protonated Ge-containing GaPO4 with the ATO topology
functional: r2SCAN-D4 geometry with tabulated atomic radii
pore-limiting diameter (PLD): 4.0 angstrom

CHA-type AlAsO4 with Mg and a proton
functional: r2SCAN-D4 geometry with tabulated atomic radii
pore-limiting diameter (PLD): 2.5 angstrom